Simulation summary

Formula & Space group & Method & Remark & Enthalpy of mixing ΔH$_{mix}$ from the I4/mcm end members SrTiO$_3$ and BaTiO$_3$ [meV atom⁻¹] \\
\hline
cubic BST50 (BaSrTi$_2$O$_6$) & Fm$\bar{3}$m & MACE-MPA-0 (machine-learned potential) & doubtful: the cell and its end members may not have kept one structure & 6.665 \\